{"compound": "beta-Si₃N₄", "system": "Pt substitutional on Si (Pt_Si), M_tot = 0 μ_B at q = -2, M_tot = 1 μ_B at q = -3", "method": "DD-r2SCAN", "remark": "the spin is unsure", "(3-/2-) defect level above the top of the valence band [eV]": 4.21, "(3-/2-) defect level below the bottom of the conduction band [eV]": 2.74}
{"compound": "monoclinic GaAl₇N₈", "space_group": "Cm", "system": "Ti interstitial (Tiᵢ), ordered phase of the alloy", "method": "r2SCAN with HSE06 band edges", "remark": "a lower state may be missing; less sure for a partly filled d or f shell; the host's gap may be too narrow", "(+/2+) defect level above the top of the valence band [eV]": 3.71, "(+/2+) defect level below the bottom of the conduction band [eV]": 1.52, "(0/+) defect level above the top of the valence band [eV]": 4.03, "(0/+) defect level below the bottom of the conduction band [eV]": 1.20}
{"compound": "orthorhombic Si₂CN₄", "space_group": "Aea2", "system": "B interstitial (Bᵢ)", "method": "r2SCAN with HSE06 band edges", "remark": "a lower state may be missing; an unsure finite-size correction; the host's gap may be too narrow", "(+/3+) defect level above the top of the valence band [eV]": 1.02, "(+/3+) defect level below the bottom of the conduction band [eV]": 4.75}
{"compound": "AlN", "system": "Ru substitutional on Al (Ru_Al), M_tot = 0 μ_B at q = +1, M_tot = 1 μ_B at q = 0", "method": "DD-r2SCAN", "(0/+) defect level above the top of the valence band [eV]": 3.14, "(0/+) defect level below the bottom of the conduction band [eV]": 3.50}
{"compound": "orthorhombic HfZrO₄", "space_group": "Cmmm", "system": "Au substitutional on Hf (Au_Hf)", "method": "G0W0 from r2SCAN + r2SCAN relaxation energies", "remark": "spin-orbit coupling matters here, and is left out; less sure for a partly filled d or f shell; the host's gap may be too narrow; not converged with the cell's size; not checked against measurements", "(2-/-) defect level above the top of the valence band [eV]": 2.79, "(3-/2-) defect level above the top of the valence band [eV]": 3.29}
{"compound": "an extra Co atom in porous organosilicate glass (SiCOH) with two methyl groups to three Si", "system": "mean over cells' lowest sites", "method": "DFT-r2SCAN", "remark": "not checked against measurements; the glass is a bond-switching model", "(+/2+) defect level above the top of the valence band [eV]": 1.34, "(0/+) defect level above the top of the valence band [eV]": 3.69, "(-/0) defect level above the top of the valence band [eV]": 4.96}
{"compound": "zinc-blende SiC", "system": "Au substitutional on Si (Au_Si)", "method": "DFT-HSE06", "remark": "spin-orbit coupling matters here, and is left out; less sure for a partly filled d or f shell", "(0/+) defect level above the top of the valence band [eV]": 0.58, "(0/+) defect level below the bottom of the conduction band [eV]": 1.65, "(-/0) defect level above the top of the valence band [eV]": 1.64, "(-/0) defect level below the bottom of the conduction band [eV]": 0.59}
{"compound": "Si", "system": "Sn on a lattice site complexed with a C interstitial (Sn_Si–Cᵢ), most stable geometry for each charge state", "method": "DFT-HSE06", "(0/+) defect level above the top of the valence band [eV]": 0.31, "pressure derivative of the (+1/0) level position above the valence-band maximum [meV/GPa]": -7, "d(E_C − E_T)/dp, +1/0 level [meV/GPa]": -10}
{"compound": "monoclinic InAl₇N₈", "space_group": "Cm", "system": "K substitutional on Al (K_Al), ordered compound, not a random alloy, Wyckoff site 2a, 4 × N at d_avg = 1.91 Å", "method": "DFT-HSE06", "remark": "a lower state may be missing; the host's gap may be too narrow", "(2-/-) defect level above the top of the valence band [eV]": 1.94, "(2-/-) defect level below the bottom of the conduction band [eV]": 2.61}
{"compound": "rutile MgF2", "space_group": "P42/mnm", "system": "Ge on Mg's site", "method": "G0W0 from r2SCAN + r2SCAN relaxation energies", "remark": "the host's gap may be too narrow; not converged with the cell's size; not checked against measurements", "(-/0) defect level above the top of the valence band [eV]": 11.20}
{"compound": "cubic GaAl₃P₄", "space_group": "P4̄3m", "system": "Bi substitutional on P (Bi_P), ordered phase of the alloy", "method": "DD-RSH-CAM", "remark": "spin-orbit coupling matters here, and is left out", "(0/+) defect level above the top of the valence band [eV]": 0.30, "(0/+) defect level below the bottom of the conduction band [eV]": 2.15}
{"compound": "2H-WS₂", "system": "Sn substitutional on W (Sn_W)", "method": "DFT-HSE06", "remark": "a lower state may be missing", "(-/0) defect level above the top of the valence band [eV]": 0.37, "(-/0) defect level below the bottom of the conduction band [eV]": 1.22}
{"compound": "B-Ta₂O₅", "system": "Ru substitutional on Ta (Ru_Ta)", "method": "r2SCAN with HSE06 band edges", "remark": "less sure for a partly filled d or f shell; a charge may not be stable; the host's gap is unsure", "(2+/3+) defect level above the top of the valence band [eV]": 0.83, "(2+/3+) defect level below the bottom of the conduction band [eV]": 3.91, "(+/2+) defect level above the top of the valence band [eV]": 1.05, "(+/2+) defect level below the bottom of the conduction band [eV]": 3.69}
{"compound": "rhombohedral Sb₂Te₃", "system": "Si substitutional on Te (Si_Te), substitutional site 3a, coordination number 6 with Sb ligands, mean bond length at the site 3.17 Å", "method": "r2SCAN+rVV10 with HSE06 band edges + a hydrogenic model with r2SCAN's band mass", "remark": "an unsure finite-size correction; spin-orbit coupling matters here, and is left out; this method missed its lab check", "(-/0) defect level above the top of the valence band [eV]": 0.00, "(-/0) defect level below the bottom of the conduction band [eV]": 0.43, "(2-/-) defect level above the top of the valence band [eV]": 0.00, "(2-/-) defect level below the bottom of the conduction band [eV]": 0.43}
{"compound": "tetragonal HfO₂", "space_group": "P4₂/nmc", "system": "C substitutional on O (C_O)", "method": "DFT-HSE06", "remark": "an unsure finite-size correction; the host's gap may be too narrow", "(2-/6+) defect level above the top of the valence band [eV]": 3.43, "(2-/6+) defect level below the bottom of the conduction band [eV]": 2.88}
{"compound": "alpha-Al₂O₃", "system": "Fe substitutional on Al (Fe_Al), M_tot = 5 μ_B at q = 0, M_tot = 4 μ_B at q = -1", "method": "DFT-r2SCAN", "remark": "this method missed its lab check", "(-/0) defect level above the top of the valence band [eV]": 3.72, "(-/0) defect level below the bottom of the conduction band [eV]": 3.43}
{"compound": "Mo interstitial inside the layer of free-standing monolayer 2H-MoSe₂", "method": "dielectric-dependent range-separated hybrid r2SCAN", "remark": "the same atoms are lower as another defect; such values missed their lab check", "(0/+) defect level above the top of the valence band [eV]": 0.89, "(0/+) defect level below the bottom of the conduction band [eV]": 1.55, "vacuum-referenced (+1/0) charge transition level [eV]": -5.10, "(-/0) defect level above the top of the valence band [eV]": 1.96, "(-/0) defect level below the bottom of the conduction band [eV]": 0.47, "vacuum-referenced (0/-1) charge transition level [eV]": -4.02}
{"compound": "3R-MoS₂", "system": "Na interstitial (Naᵢ)", "method": "r2SCAN+rVV10 with HSE06 band edges + a hydrogenic model with r2SCAN's band mass", "remark": "a lower state may be missing", "(0/+) defect level above the top of the valence band [eV]": 1.35, "(0/+) defect level below the bottom of the conduction band [eV]": 0.08}
{"compound": "A-La₂O₃", "system": "W substitutional on La (W_La)", "method": "G0W0 from r2SCAN + r2SCAN relaxation energies", "remark": "spin-orbit coupling matters here, and is left out; less sure for a partly filled d or f shell; r2SCAN misplaces the host's 4f levels; a charge may not be stable; the host's gap may be too narrow; not converged with the cell's size; not checked against measurements", "(3-/2-) defect level above the top of the valence band [eV]": 4.67}
{"compound": "C", "space_group": "Fd-3m", "system": "interstitial N", "method": "DFT-HSE06", "remark": "a lower state may be missing; the host's gap may be too narrow; this method missed its lab check", "(0/+) defect level above the top of the valence band [eV]": 0.71, "(0/+) defect level below the bottom of the conduction band [eV]": 4.59, "(-/0) defect level above the top of the valence band [eV]": 3.95, "(-/0) defect level below the bottom of the conduction band [eV]": 1.35}
{"compound": "hexagonal GeO₂", "system": "W interstitial (Wᵢ)", "method": "DFT-HSE06", "remark": "a lower state may be missing; spin-orbit coupling matters here, and is left out; less sure for a partly filled d or f shell; a charge may not be stable; the host's gap may be too narrow; this method missed its lab check", "(3+/4+) defect level above the top of the valence band [eV]": 2.31, "(3+/4+) defect level below the bottom of the conduction band [eV]": 3.54, "(2+/3+) defect level above the top of the valence band [eV]": 2.54, "(2+/3+) defect level below the bottom of the conduction band [eV]": 3.31}
{"compound": "monoclinic ZrO₂", "system": "Ge substitutional on Zr (Ge_Zr), most stable geometry for each charge state", "method": "DD-r2SCAN", "remark": "not checked against measurements", "(0/+) defect level above the top of the valence band [eV]": 1.02, "pressure derivative of the (+1/0) level position above the valence-band maximum [meV/GPa]": 9, "d(E_C − E_T)/dp, +1/0 level [meV/GPa]": -7}
{"compound": "β-Ga2O3", "space_group": "C2/m", "system": "interstitial N, net spin 0 μB at charge +3 and 1 μB at charge +2, in a metastable form at charge +3", "method": "DD-r2SCAN", "remark": "the same atoms are lower as another defect", "(2+/3+) defect level above the top of the valence band [eV]": 1.73, "(2+/3+) defect level below the bottom of the conduction band [eV]": 3.81}
{"compound": "Mo on Te's site in free-standing monolayer 2H-MoTe2", "method": "dielectric-dependent range-separated hybrid r2SCAN", "remark": "the defect holds the carrier little better than the perfect sheet does; such values missed their lab check", "(2-/-) defect level above the top of the valence band [eV]": 2.05, "(2-/-) defect level below the bottom of the conduction band [eV]": -0.14, "vacuum-referenced (-1/-2) charge transition level [eV]": -3.35}